Computed values

r2SCAN meta-GGA predicts that Ga2PtZr in Cmcm, orthorhombic has an energy of formation of -0.86 eV/atom. r²SCAN+rVV10 gives CsKS4W in P21/m, monoclinic an energy of formation of -1.18 eV/atom. r2SCAN meta-GGA gives As4Co3La2Ni in P-4m2, tetragonal an energy of formation of -0.79 eV/atom. r2SCAN meta-GGA gives strontium yttrium niobate in Fm-3m, cubic an energy of formation of -3.32 eV/atom. r2SCAN meta-GGA gives Ag2BFO2 in Cmcm, orthorhombic an energy of formation of -1.43 eV/atom. r²SCAN+rVV10 gives C8H14Cl2N2O2Pd in P-1 an energy of formation of -0.32 eV/atom. r2SCAN meta-GGA predicts that CeCu2Mg in P63/mmc, hexagonal has an energy of formation of -0.11 eV/atom. r²SCAN+rVV10 gives Bi2K2S6U in C2/m, monoclinic an energy of formation of -1.17 eV/atom. r²SCAN+rVV10 gives Cs4Pa3US12 in Im-3m an energy of formation of -1.80 eV/atom. r²SCAN+rVV10 gives Se8Ta3W in Cm, monoclinic an energy of formation of -0.86 eV/atom. r2SCAN meta-GGA gives Fe5Hf3P4 in Pm, monoclinic an energy of formation of -0.78 eV/atom. r²SCAN+rVV10 predicts that CaSe4SrY2 in P2/m, monoclinic has an energy of formation of -2.18 eV/atom.